{"compound": "CoNi4Al2Si3", "space_group": "#38", "system": "Ag_Ni (next to 2 Al, 6 Ni and 6 Si), 25% Ag doping", "method": "WC", "density of states within about 0.4 eV of the Fermi energy [states/eV per atom]": 0.462}
{"compound": "TiN", "space_group": "P63/mmc", "system": "neutral N vacancy, 48-atom cell", "method": "r²SCAN", "density of states within about 0.4 eV of the Fermi energy [states/eV per atom]": 0.365}
{"compound": "Li3Mg3Hg2", "space_group": "P-6m2", "system": "Al substituting for Hg (site 2 of 2), 1 in 6", "method": "GGA-PBEsol", "remark": "doubtful", "density of states within about 0.4 eV of the Fermi energy [states/eV per atom]": 0.338}
{"compound": "BaPtP", "space_group": "#198", "system": "neutral C_i, 24-atom supercell", "method": "GGA-PBEsol", "density of states within about 0.4 eV of the Fermi energy [states/eV per atom]": 0.393}
{"compound": "Sn2S3Te", "space_group": "#156", "method": "PBE+D3(BJ)", "density of states within about 0.4 eV of the Fermi energy [states/eV per atom]": 0.254}
{"compound": "SrPd2As2", "space_group": "#139", "method": "r2SCAN+rVV10", "density of states within about 0.4 eV of the Fermi energy [states/eV per atom]": 0.416}
{"compound": "yttrium monoselenide", "space_group": "#139", "system": "biaxially strained by -2.4% in the (001) plane", "method": "GGA-PBEsol", "density of states within about 0.4 eV of the Fermi energy [states/eV per atom]": 0.473}
{"compound": "Hf3Nb5C5N3", "space_group": "Amm2", "method": "GGA-PBE", "density of states within about 0.4 eV of the Fermi energy [states/eV per atom]": 0.320}
{"compound": "Ti2CN", "space_group": "#166", "method": "r²SCAN", "density of states within about 0.4 eV of the Fermi energy [states/eV per atom]": 0.306}
{"compound": "L10 PtZn", "method": "GGA-PBEsol", "density of states within about 0.4 eV of the Fermi energy [states/eV per atom]": 0.213}
{"compound": "Ta2NbC3", "space_group": "#164", "system": "Ti_Nb, 1 of 4 replaced", "method": "r²SCAN", "density of states within about 0.4 eV of the Fermi energy [states/eV per atom]": 0.316}
{"compound": "GeSi3C3Sn", "space_group": "#156", "method": "LAK", "density of states within about 0.4 eV of the Fermi energy [states/eV per atom]": 0.107}
{"compound": "InGaAsSb", "space_group": "#160", "system": "neutral Sb_i, 28-atom supercell", "method": "GGA-PBE", "density of states within about 0.4 eV of the Fermi energy [states/eV per atom]": 0.147}
{"compound": "HfTiN2", "space_group": "#59", "system": "Pb_Ti, 1 of 8 replaced", "method": "r2SCAN+SOC", "density of states within about 0.4 eV of the Fermi energy [states/eV per atom]": 0.325}
{"compound": "Sn3SiGe4", "space_group": "#215", "method": "WC", "density of states within about 0.4 eV of the Fermi energy [states/eV per atom]": 0.075}
{"compound": "ZrSeTe", "space_group": "#187", "system": "As_Te, 12.5% As doping", "method": "rev-vdW-DF2", "remark": "doubtful: the average over energy may be far from the value at the Fermi level itself, and can even change the other way", "density of states within about 0.4 eV of the Fermi energy [states/eV per atom]": 0.501}